First-principles data

amorphous Ga$_2$O$_3$, H on metal at an O vacancy holding two H (charge +2) by LAK on r²SCAN geometries (remark: such values missed their lab check, which had only other elements; a learned potential made the glass) → average absolute value of C_Q(²H) across 4 sites 0.074 MHz, smallest ²H NMR quadrupolar coupling magnitude C_Q in a set of 4 sites 0.060 MHz, largest ²H NMR quadrupolar coupling magnitude C_Q in a set of 4 sites 0.089 MHz, site-to-site variation in the absolute ²H quadrupole coupling constant C_Q (1σ, 4 sites) 0.016 MHz
amorphous In-Ga-Zn oxide (In:Ga:Zn = 3:1:2), H on metal at an O vacancy holding two H (charge +2) by HSE06 on r²SCAN geometries (remark: such values missed their lab check, which had only other elements; a learned potential made the glass; some sites include a lasting rearrangement of the glass) → average absolute value of C_Q(²H) across 5 sites 0.056 MHz, smallest ²H NMR quadrupolar coupling magnitude C_Q in a set of 5 sites 0.045 MHz, largest ²H NMR quadrupolar coupling magnitude C_Q in a set of 5 sites 0.070 MHz, site-to-site variation in the absolute ²H quadrupole coupling constant C_Q (1σ, 5 sites) 0.011 MHz
low-density a-InGaZnO$_4$ (ρ = 5.53 g/cm³), H on metal at interstitial H (charge -1) by HSE06 on r²SCAN geometries (remark: such values missed their lab check, which had only other elements; a learned potential made the glass; some sites include a lasting rearrangement of the glass; most sites probably have a lower form) → average absolute value of C_Q(²H) across 31 sites 0.059 MHz, smallest ²H NMR quadrupolar coupling magnitude C_Q in a set of 31 sites 0.029 MHz, largest ²H NMR quadrupolar coupling magnitude C_Q in a set of 31 sites 0.087 MHz, site-to-site variation in the absolute ²H quadrupole coupling constant C_Q (1σ, 31 sites) 0.016 MHz, size of the quadrupole coupling C_Q of ²H (mean over the 3 sites where it's bonded to 1 Ga) 0.082 MHz, size of the quadrupole coupling C_Q of ²H (mean over the 3 sites where it's bonded to 1 Ga and 1 Zn) 0.071 MHz
a-InGaZnO (In:Ga:Zn = 5:1:3), H on metal at an O vacancy holding one H (charge +1) by HSE06 on r²SCAN geometries (remark: such values missed their lab check, which had only other elements; a learned potential made the glass; some sites aren't minima in HSE06; some sites include a lasting rearrangement of the glass) → average absolute value of C_Q(²H) across 12 sites 0.055 MHz, smallest ²H NMR quadrupolar coupling magnitude C_Q in a set of 12 sites 0.040 MHz, largest ²H NMR quadrupolar coupling magnitude C_Q in a set of 12 sites 0.068 MHz, site-to-site variation in the absolute ²H quadrupole coupling constant C_Q (1σ, 12 sites) 0.009 MHz
a-InGaZnO (In:Ga:Zn = 2:2:1), H on metal at interstitial H (charge -1) by LAK on r²SCAN geometries (remark: such values missed their lab check, which had only other elements; a learned potential made the glass; some sites aren't minima in HSE06; some sites include a lasting rearrangement of the glass; most sites probably have a lower form) → size of the quadrupole coupling C_Q of ²H (mean over the 4 sites where it's bonded to 1 In) 0.060 MHz, size of the quadrupole coupling C_Q of ²H (mean over the 8 sites where it's bonded to 2 In) 0.058 MHz, size of the quadrupole coupling C_Q of ²H (mean over the 4 sites where it's bonded to 1 In and 1 Ga) 0.058 MHz, size of the quadrupole coupling C_Q of ²H (mean over the 5 sites where it's bonded to 1 In and 1 Zn) 0.061 MHz
amorphous Ga-Zn oxide (Ga:Zn = 1:1), H on metal at an O vacancy holding one H (charge +1) by HSE06 on r²SCAN geometries (remark: such values missed their lab check, which had only other elements; a learned potential made the glass; some sites include a lasting rearrangement of the glass) → average absolute value of C_Q(²H) across 6 sites 0.070 MHz, smallest ²H NMR quadrupolar coupling magnitude C_Q in a set of 6 sites 0.056 MHz, largest ²H NMR quadrupolar coupling magnitude C_Q in a set of 6 sites 0.109 MHz, site-to-site variation in the absolute ²H quadrupole coupling constant C_Q (1σ, 6 sites) 0.020 MHz
amorphous ternary oxide containing gallium and zinc in a mole ratio of 1 to 2, H on metal at interstitial H (charge -1) by LAK on r²SCAN geometries (remark: such values missed their lab check, which had only other elements; a learned potential made the glass; some sites include a lasting rearrangement of the glass; most sites probably have a lower form) → average absolute value of C_Q(²H) across 8 sites 0.061 MHz, smallest ²H NMR quadrupolar coupling magnitude C_Q in a set of 8 sites 0.042 MHz, largest ²H NMR quadrupolar coupling magnitude C_Q in a set of 8 sites 0.083 MHz, site-to-site variation in the absolute ²H quadrupole coupling constant C_Q (1σ, 8 sites) 0.011 MHz
amorphous ternary oxide containing indium and zinc in a mole ratio of 1 to 3, H on metal at an O vacancy holding two H (charge 0) by LAK on r²SCAN geometries (remark: such values missed their lab check, which had only other elements; a learned potential made the glass; some sites include a lasting rearrangement of the glass) → average absolute value of C_Q(²H) across 8 sites 0.067 MHz, smallest ²H NMR quadrupolar coupling magnitude C_Q in a set of 8 sites 0.052 MHz, largest ²H NMR quadrupolar coupling magnitude C_Q in a set of 8 sites 0.078 MHz, site-to-site variation in the absolute ²H quadrupole coupling constant C_Q (1σ, 8 sites) 0.011 MHz, size of the quadrupole coupling C_Q of ²H (mean over the 3 sites where it's bonded to 1 In and 1 Zn) 0.070 MHz, size of the quadrupole coupling C_Q of ²H (mean over the 3 sites where it's bonded to 2 Zn) 0.068 MHz
a-InGaZnO (In:Ga:Zn = 1:2:1), hydroxyl's H at interstitial H (charge +1) by HSE06 on r²SCAN geometries (remark: such values missed their lab check, which had only other elements; a learned potential made the glass; some sites include a lasting rearrangement of the glass) → average absolute value of C_Q(²H) across 15 sites 0.256 MHz, smallest ²H NMR quadrupolar coupling magnitude C_Q in a set of 15 sites 0.183 MHz, largest ²H NMR quadrupolar coupling magnitude C_Q in a set of 15 sites 0.311 MHz, site-to-site variation in the absolute ²H quadrupole coupling constant C_Q (1σ, 15 sites) 0.037 MHz
amorphous ternary oxide containing indium and gallium in a mole ratio of 1 to 1, hydroxyl's H at an O vacancy holding two H (charge +2) by LAK on r²SCAN geometries (remark: such values missed their lab check, which had only other elements; a learned potential made the glass; some sites aren't minima in HSE06) → average absolute value of C_Q(²H) across 4 sites 0.242 MHz, smallest ²H NMR quadrupolar coupling magnitude C_Q in a set of 4 sites 0.187 MHz, largest ²H NMR quadrupolar coupling magnitude C_Q in a set of 4 sites 0.284 MHz, site-to-site variation in the absolute ²H quadrupole coupling constant C_Q (1σ, 4 sites) 0.040 MHz
amorphous ternary oxide containing indium and gallium in a mole ratio of 3 to 1, hydroxyl's H at interstitial H (charge +1) by HSE06 on r²SCAN geometries (remark: such values missed their lab check, which had only other elements; a learned potential made the glass; some sites aren't minima in HSE06; some sites include a lasting rearrangement of the glass) → average absolute value of C_Q(²H) across 16 sites 0.233 MHz, smallest ²H NMR quadrupolar coupling magnitude C_Q in a set of 16 sites 0.141 MHz, largest ²H NMR quadrupolar coupling magnitude C_Q in a set of 16 sites 0.289 MHz, site-to-site variation in the absolute ²H quadrupole coupling constant C_Q (1σ, 16 sites) 0.041 MHz, absolute ²H quadrupole coupling constant C_Q, averaged over the 4 sites where the attached O is coordinated by 2 In and 1 Ga 0.216 MHz, size of the quadrupole coupling C_Q of ²H (mean over the 9 sites where its O is bonded to 3 In) 0.231 MHz
amorphous ternary oxide containing gallium and zinc in a mole ratio of 2 to 1, H on metal at interstitial H (charge -1) by LAK on r²SCAN geometries (remark: such values missed their lab check, which had only other elements; a learned potential made the glass; most sites include a lasting rearrangement of the glass; most sites probably have a lower form) → average absolute value of C_Q(²H) across 6 sites 0.070 MHz, smallest ²H NMR quadrupolar coupling magnitude C_Q in a set of 6 sites 0.048 MHz, largest ²H NMR quadrupolar coupling magnitude C_Q in a set of 6 sites 0.091 MHz, site-to-site variation in the absolute ²H quadrupole coupling constant C_Q (1σ, 6 sites) 0.017 MHz
a-InGaZnO (In:Ga:Zn = 4:2:3), H on metal at an O vacancy holding two H (charge 0) by HSE06 on r²SCAN geometries (remark: such values missed their lab check, which had only other elements; a learned potential made the glass) → average absolute value of C_Q(²H) across 10 sites 0.061 MHz, smallest ²H NMR quadrupolar coupling magnitude C_Q in a set of 10 sites 0.034 MHz, largest ²H NMR quadrupolar coupling magnitude C_Q in a set of 10 sites 0.095 MHz, site-to-site variation in the absolute ²H quadrupole coupling constant C_Q (1σ, 10 sites) 0.020 MHz
a-InGaZnO (In:Ga:Zn = 2:1:1), H on metal at an O vacancy holding two H (charge 0) by HSE06 on r²SCAN geometries (remark: such values missed their lab check, which had only other elements; a learned potential made the glass; some sites include a lasting rearrangement of the glass) → average absolute value of C_Q(²H) across 12 sites 0.060 MHz, smallest ²H NMR quadrupolar coupling magnitude C_Q in a set of 12 sites 0.027 MHz, largest ²H NMR quadrupolar coupling magnitude C_Q in a set of 12 sites 0.092 MHz, site-to-site variation in the absolute ²H quadrupole coupling constant C_Q (1σ, 12 sites) 0.023 MHz
a-InGaZnO (In:Ga:Zn = 1:4:1), hydroxyl's H at interstitial H (charge +1) by HSE06 on r²SCAN geometries (remark: such values missed their lab check, which had only other elements; a learned potential made the glass; some sites include a lasting rearrangement of the glass) → average absolute value of C_Q(²H) across 8 sites 0.251 MHz, smallest ²H NMR quadrupolar coupling magnitude C_Q in a set of 8 sites 0.150 MHz, largest ²H NMR quadrupolar coupling magnitude C_Q in a set of 8 sites 0.291 MHz, site-to-site variation in the absolute ²H quadrupole coupling constant C_Q (1σ, 8 sites) 0.051 MHz
a-InGaZnO (In:Ga:Zn = 3:1:1), H on metal at an O vacancy holding two H (charge 0) by HSE06 on r²SCAN geometries (remark: such values missed their lab check, which had only other elements; a learned potential made the glass) → average absolute value of C_Q(²H) across 8 sites 0.069 MHz, smallest ²H NMR quadrupolar coupling magnitude C_Q in a set of 8 sites 0.060 MHz, largest ²H NMR quadrupolar coupling magnitude C_Q in a set of 8 sites 0.078 MHz, site-to-site variation in the absolute ²H quadrupole coupling constant C_Q (1σ, 8 sites) 0.007 MHz
amorphous In-Zn oxide (In:Zn = 1:2), H on metal at an O vacancy holding one H (charge -1; with two electrons trapped on metals) by r2SCAN (remark: such values missed their lab check, which had only other elements; a learned potential made the glass; most sites may ionize in a larger cell; most sites are probably less stable than at charge +1) → average absolute value of C_Q(²H) across 4 sites 0.048 MHz, smallest ²H NMR quadrupolar coupling magnitude C_Q in a set of 4 sites 0.037 MHz, largest ²H NMR quadrupolar coupling magnitude C_Q in a set of 4 sites 0.060 MHz, site-to-site variation in the absolute ²H quadrupole coupling constant C_Q (1σ, 4 sites) 0.012 MHz
amorphous In-Ga-Zn oxide (In:Ga:Zn = 2:1:3), H on metal at an O vacancy holding two H (charge 0) by HSE06 on r²SCAN geometries (remark: such values missed their lab check, which had only other elements; a learned potential made the glass) → average absolute value of C_Q(²H) across 4 sites 0.071 MHz, smallest ²H NMR quadrupolar coupling magnitude C_Q in a set of 4 sites 0.034 MHz, largest ²H NMR quadrupolar coupling magnitude C_Q in a set of 4 sites 0.091 MHz, site-to-site variation in the absolute ²H quadrupole coupling constant C_Q (1σ, 4 sites) 0.026 MHz
amorphous In-Zn oxide (In:Zn = 1:1), H on metal at an O vacancy holding one H (charge +1) by HSE06 on r²SCAN geometries (remark: such values missed their lab check, which had only other elements; a learned potential made the glass; some sites include a lasting rearrangement of the glass) → average absolute value of C_Q(²H) across 12 sites 0.047 MHz, smallest ²H NMR quadrupolar coupling magnitude C_Q in a set of 12 sites 0.027 MHz, largest ²H NMR quadrupolar coupling magnitude C_Q in a set of 12 sites 0.073 MHz, site-to-site variation in the absolute ²H quadrupole coupling constant C_Q (1σ, 12 sites) 0.013 MHz
a-InGaZnO (In:Ga:Zn = 1:3:2), H on metal at interstitial H (charge -1) by r2SCAN (remark: such values missed their lab check, which had only other elements; a learned potential made the glass; some sites aren't minima in HSE06; some sites include a lasting rearrangement of the glass; most sites probably have a lower form) → average absolute value of C_Q(²H) across 20 sites 0.062 MHz, smallest ²H NMR quadrupolar coupling magnitude C_Q in a set of 20 sites 0.035 MHz, largest ²H NMR quadrupolar coupling magnitude C_Q in a set of 20 sites 0.084 MHz, site-to-site variation in the absolute ²H quadrupole coupling constant C_Q (1σ, 20 sites) 0.015 MHz, size of the quadrupole coupling C_Q of ²H (mean over the 4 sites where it's bonded to 1 Ga) 0.074 MHz, size of the quadrupole coupling C_Q of ²H (mean over the 3 sites where it's bonded to 1 Ga and 1 Zn) 0.067 MHz
amorphous In-Ga oxide (In:Ga = 1:2), H on metal at an O vacancy holding two H (charge 0) by r2SCAN (remark: such values missed their lab check, which had only other elements; a learned potential made the glass; some sites include a lasting rearrangement of the glass) → average absolute value of C_Q(²H) across 4 sites 0.069 MHz, smallest ²H NMR quadrupolar coupling magnitude C_Q in a set of 4 sites 0.028 MHz, largest ²H NMR quadrupolar coupling magnitude C_Q in a set of 4 sites 0.097 MHz, site-to-site variation in the absolute ²H quadrupole coupling constant C_Q (1σ, 4 sites) 0.030 MHz
amorphous ternary oxide containing indium and gallium in a mole ratio of 1 to 5, hydroxyl's H at interstitial H (charge +1) by LAK on r²SCAN geometries (remark: such values missed their lab check, which had only other elements; a learned potential made the glass; some sites include a lasting rearrangement of the glass) → average absolute value of C_Q(²H) across 8 sites 0.242 MHz, smallest ²H NMR quadrupolar coupling magnitude C_Q in a set of 8 sites 0.195 MHz, largest ²H NMR quadrupolar coupling magnitude C_Q in a set of 8 sites 0.291 MHz, site-to-site variation in the absolute ²H quadrupole coupling constant C_Q (1σ, 8 sites) 0.034 MHz, size of the quadrupole coupling C_Q of ²H (mean over the 4 sites where its O is bonded to 2 Ga) 0.239 MHz, absolute ²H quadrupole coupling constant C_Q, averaged over the 3 sites where the attached O is coordinated by 1 In and 1 Ga 0.240 MHz
amorphous ternary oxide containing indium and zinc in a mole ratio of 1 to 5, hydroxyl's H at interstitial H (charge +1) by LAK on r²SCAN geometries (remark: such values missed their lab check, which had only other elements; a learned potential made the glass; most sites include a lasting rearrangement of the glass) → average absolute value of C_Q(²H) across 8 sites 0.258 MHz, smallest ²H NMR quadrupolar coupling magnitude C_Q in a set of 8 sites 0.138 MHz, largest ²H NMR quadrupolar coupling magnitude C_Q in a set of 8 sites 0.302 MHz, site-to-site variation in the absolute ²H quadrupole coupling constant C_Q (1σ, 8 sites) 0.056 MHz
amorphous In2O3, hydroxyl's H at interstitial H (charge +1) by r2SCAN (remark: such values missed their lab check, which had only other elements; a learned potential made the glass; some sites aren't minima in HSE06; some sites include a lasting rearrangement of the glass) → average absolute value of C_Q(²H) across 16 sites 0.239 MHz, smallest ²H NMR quadrupolar coupling magnitude C_Q in a set of 16 sites 0.108 MHz, largest ²H NMR quadrupolar coupling magnitude C_Q in a set of 16 sites 0.298 MHz, site-to-site variation in the absolute ²H quadrupole coupling constant C_Q (1σ, 16 sites) 0.050 MHz, size of the quadrupole coupling C_Q of ²H (mean over the 4 sites where its O is bonded to 2 In) 0.234 MHz, size of the quadrupole coupling C_Q of ²H (mean over the 11 sites where its O is bonded to 3 In) 0.237 MHz